According to DFT-LDA, the (001) surface of UMn4P2 in P42/mnm (8.9 Å film) (remark: doubtful) has an E_surf of 3.20 J m-2.

At the HSE06 hybrid DFT level, a neutral Sc-on-La antisite in LaScZn4 in F-43m (24-atom cell, from the pure elements) (remark: doubtful: it includes the strain energy of another functional's geometry) shows a ΔE_f of -0.07 eV.

According to HISS, Ta2Nb2Ru in I4/mmm has a density of states N(E) averaged over approximately E_F ± 0.2 eV of 0.443 states/eV per atom.

At the r2SCAN meta-GGA level, a (0 0 1)-oriented surface of orthorhombic ZrMoGe (zirconium molybdenum germanide) in Pnma (thickness t = 16.6 Å) shows an E_surf of 2.29 J m-2.

According to HSE12, a neutral O vacancy (V_O) (site 9 of 10) in monoclinic K2Cr3O10 (potassium chromium oxide) in P21/c (60 atoms per supercell) has a theoretical largest energy gap near the Fermi level of 3.892 eV and a theoretical highest occupied to lowest unoccupied eigenvalue gap of 3.892 eV.

According to PET-MAD-S 1.6 (machine-learned potential), cubic F6GeSr in Fm-3m has a G_VRH of 18.83 GPa, a VRH Young's modulus of 50.75 GPa, a C11 of 146.7 GPa, a C12 of 9.68 GPa, a C44 of 4.68 GPa and a ν_VRH of 0.347.

According to SevenNet-0 (machine-learned potential), H substituting for O (4-fold site) in Ba2UCuO6 in I4/m (1 in 18) has an energy of substitution of 3.11 eV.

At the vdW-DF3-opt1 level, a neutral In-on-Ga antisite (In_Ga) (site 4 of 4) in rhombohedral As4Ga4In3P3 in R3m (vs. pure elements, 42 atoms/cell) (remark: doubtful: it includes the strain energy of another functional's geometry) shows a ΔE_f of 0.31 eV.

According to DFT-LDA, a neutral Ga vacancy (5-fold site) in Y2AgCu4Ga3 in P-4m2 (30-atom cell, from the pure elements) (remark: doubtful: it includes the strain energy of another functional's geometry) has a ΔE_f of 1.74 eV.

At the DFT (PBEsol) level, the (110) surface of Ti3Au5 in P4/mmm (12.0 Å film) shows a density of states N(E) averaged over approximately E_F ± 0.2 eV of 0.893 states/eV per atom, a DOS spin polarization near E_F of 3.28 % and a highest spin moment of any atom of 0.725 Bohr magnetons.

At the DFT (PBEsol) level, a neutral H vacancy (V_H) in tetragonal BaHLiO in P4/nmm (32 atoms per supercell) shows a total magnetic moment per cell of 1 Bohr magnetons and a highest spin moment of any atom of 0.017 Bohr magnetons.

According to DFT-LDA, a Ge-on-Mg substitution (Ge_Mg) in tetragonal MgAl2O4 (magnesium aluminum oxide) in I41/amd (1 of 4 replaced) (remark: doubtful: it includes the strain energy of another functional's geometry) has an energy of substitution of 5.58 eV.

According to HSE12s, the (010) surface of YAsSe in Pnma (3.9 Å film) has an E_vac − E_CBM of 4.84 eV.

At the r2SCAN meta-GGA level, a neutral Ge vacancy (V_Ge) in trigonal Ge2Mo3SiTi3 in P31m (27 atoms per supercell) (remark: doubtful: the result may have an error that comes from the set-up or the analysis) shows an average outward breathing displacement of the defect's nearest neighbours of 0.016 Å.

At the DFT (PBEsol) level, orthorhombic CdCu2Se4Si in Aem2 shows a density of states N(E) averaged over approximately E_F ± 0.4 eV of 0.259 states/eV per atom.

According to DFT (PBEsol), a (1 1 0)-oriented surface of tetragonal Mn5Si (manganese silicide) in P4/mmm (thickness t = 5.8 Å) (remark: doubtful) has an electron work function of 4.79 eV.

According to PET-OMAD-S (machine-learned potential), tetragonal AsPRh2Ti2 in P-4m2 has a G_VRH of 58.64 GPa, a VRH Young's modulus of 157.2 GPa, an E_mix (ref. TiRhAs and TiRhP, both F-43m) of 3.441 meV atom⁻¹, a ν_VRH of 0.340, a polycrystalline longitudinal sound velocity of 5.850 km/s and a polycrystalline transverse sound velocity of 2.880 km/s.

According to PBE0, Cd3MgS4 in Cm has a theoretical E_gap of 3.18 eV.

According to DFT (PBEsol), the (110) surface of Zr2Cu in I4/mmm (11.3 Å film) has an electron work function of 3.91 eV.

At the r2SCAN meta-GGA level, tetragonal Hf-Sc-Ni-Al compound HfScNi2Al10 in I4/mmm shows a D_calc of 4.543 g cm⁻³, a mean nearest-neighbour (NN) spacing of 2.559 Å, a unit-cell parameter a of 5.800 Å, a unit-cell edge length c of 13.27 Å, an average distance d_avg from Hf to the 12 nearest atoms of 2.879 Å and an average distance d_avg from Sc to the 12 nearest atoms of 2.873 Å.

At the WC level, neutral C in an interstitial position (C_i) in trigonal Ba-Rh compound Ba2Rh in P-3m1 (36-atom simulation cell, Ba-rich chemical potentials) (remark: doubtful: it includes the strain energy of another functional's geometry) shows a ΔE_f of -0.11 eV.

At the r2SCAN meta-GGA level, a S-on-As substitution (S_As) (site 3 of 5) in trigonal As5Ga6In2Sb3 in P3m1 (1 of 15 replaced) (remark: doubtful: the moment doesn't fit the electron count, so bands are partly filled on this k-mesh) shows a theoretical highest occupied to lowest unoccupied eigenvalue gap of 0.000 eV.

According to rMS-RPBEl, trigonal Mg-Pd-Ga-Al compound Mg3PdGa2Al3 in P31m has a density of states N(E) averaged over approximately E_F ± 0.4 eV of 0.345 states/eV per atom.

According to PBEsol+DMFT, a Zn-on-Ag substitution (Zn_Ag) in tetragonal Y2CrAgC (yttrium chromium silver carbide) in P4/mmm (1 of 6 replaced) has a highest long-lived on-site d-electron moment in the paramagnetic (PM) phase of 2.559 Bohr magnetons and a max. instantaneous d moment of 3.003 Bohr magnetons.